low-density non-crystalline InGaZnO4 (mass density 4.75 g/cm³), O atom (of a hydroxyl; neighbours In at 2.23 Å (which has 5 O), In at 2.26 Å (5 O), Zn at 2.37 Å (4 O); H at 0.966 Å; 0.97 Å from the defect) at interstitial H (charge +1; as a hydroxyl; nearest metals In at 2.7 Å, In at 2.8 Å, Zn at 2.9 Å, In at 3.2 Å and In at 3.6 Å) / LAK on r²SCAN geometries (remark: such values missed their lab check; a learned potential made the glass; includes a lasting rearrangement of the glass) / electric quadrupole coupling constant C_Q of the O-17 nucleus: -6.93 MHz / electric-field-gradient (EFG) asymmetry η: 0.39